Simulation summary

OH-terminated α-cristobalite SiO2(101) with 4.9 single Si-OH groups per nm², band of the torsion of OH bonded to Si (mixed with the Si-O stretch of OH bonded to Hf and Si; one mode per cell) at the reacting site after the step O-HfCl2(OH)* + H2O → O-HfCl(OH)2* + HCl (earlier: HfCl4 binds at O-H and loses Cl as HCl, then H2O replaces the grafted group's Cl with OH, releasing HCl), cell area 1.6 nm² by r²SCAN+rVV10 (remark: such values missed their lab check in r2SCAN+rVV10; the product may have lower forms) => harmonic wavenumber 859 cm-1